| Formula | System | Theory | Remark | Result |
|---|---|---|---|---|
| amorphous HfO2 with 6.7 OH per 100 Å² of surface | tris(cyclopentadienyl)lanthanum adsorbed on a full inhibitor layer of (dimethylamino)trimethylsilane (bound by SiMe3(NMe2) + H* → SiC3H9* + C2H7N; 2.5 per nm²), 1.19 nm² surface unit cell, gas-phase pressure of 10 Pa | transition-state theory on optB88-vdW//r²SCAN+rVV10 | not checked against measurements; one patch of a glass that a learned potential made; with estimated vibrations | log₁₀ of the equilibrium fractional surface coverage of the undissociated molecule at 250 °C, reactions excluded -1.4 |
| clean W(110) | MoCl5 adsorbed on a full inhibitor layer of benzenethiol (bound by PhSH → C6H5S* + ½ H2; 2.0 per nm²), less one molecule per cell,, surface cell area 1.48 nm² | transition-state theory on optB88-vdW//r²SCAN+rVV10 | not checked against measurements; with estimated vibrations | Arrhenius activation energy for molecular desorption (400 °C) 6.25 eV; log10(k_des/s⁻¹) for molecular desorption at 250 °C -41.5; log10(k_des/s⁻¹) for molecular desorption at 400 °C -28.1; log10(k_des/s⁻¹) for molecular desorption at 550 °C -19.6 |
| clean (100) surface of TiN | hydridodimethylaluminium adsorbed on a full inhibitor layer of aniline (bound by aniline → C6H6N* + ½ H2; 4.5 per nm²), surface cell area 1.78 nm² | transition-state theory on r²SCAN+rVV10 | not checked against measurements; with estimated vibrations | log10(k_des/s⁻¹) for molecular desorption at 150 °C 12.6 |
| methylated a-SiO2 (SiOCH model) with 2.8 Si-CH3 and 1.4 OH per nm² | reaction O-H* + Co(iPr-amd)2 → O-Co(iPr-amd)* + HiPr-amd (Co(iPr-amd)2 = bis(N,N'-diisopropylacetamidinato)cobalt) at a full inhibitor layer of (dimethylamino)trimethylsilane (bound by SiMe3(NMe2) + H* → SiC3H9* + C2H7N; 0.7 per nm²), 1.45 nm² surface unit cell, gas-phase pressure of 10 Pa | transition-state theory on optB88-vdW//r²SCAN+rVV10 | not checked against measurements; from a constrained structure, not a true saddle; one patch of a glass that a learned potential made; the slab may have a lower form; with estimated vibrations | Arrhenius activation energy for reaction from the adsorbed state (250 °C) 0.36 eV; log10[k(250 °C)/s⁻¹] for the adsorbed precursor state reacting 8.0; log10 of the reaction probability at 250 °C -2.9 |
| clean Cu(111) | reaction [C4H9S]* + AlH3(NMe3) → [C4H9S]AlH3* + NMe3 (AlH3(NMe3) = trihydrido(trimethylamine)aluminium) at a full inhibitor layer of butanethiol (bound by BuSH → C4H9S* + ½ H2; 6.1 per nm²), 1.48 nm² surface unit cell, gas-phase pressure of 10 Pa | transition-state theory on optB88-vdW//r²SCAN+rVV10 | not checked against measurements; a higher saddle may lie on the way; with estimated vibrations | log10 of the site-normalised net rate (s⁻¹) at 150 °C, parallel reactions not considered -25.8; log10 of the site-normalised net rate (s⁻¹) at 250 °C, parallel reactions not considered -20.9; log10 of the site-normalised net rate (s⁻¹) at 350 °C, parallel reactions not considered -17.5 |
| bare Ru(0001) | reaction Ru(tmm)(CO)3 → Ru(tmm)(CO)2* + CO* (Ru(tmm)(CO)3 = tricarbonyl(trimethylenemethane)ruthenium) at a full inhibitor layer of (3-aminopropyl)triethoxysilane (bound by APTES → SiC9H22NO3* + ½ H2; 1.3 per nm²), less one molecule per cell,, 1.57 nm² cell | rev-vdW-DF2//r²SCAN+rVV10 | not checked against measurements; from a constrained structure, not a true saddle | TS energy relative to separated reactants -3.41 eV; change in transition-state energy on inhibition, inhibited minus uninhibited, most favourable site on each surface -0.07 eV |